Computed values

Task: estimate the r2SCAN meta-GGA result for O-for-N substitution near the SiO2/Si3N4 interface (0.5 Å into the amorphous Si3N4 from interface 2, at a site bonded to 3 Si) (remark: one site in one model; the same calculation in HSE06 missed its lab check).
Answer: (+1/0) charge transition level above the VBM of amorphous Si3N4 1.52 eV and (0/-1) charge transition level above the VBM of amorphous Si3N4 2.11 eV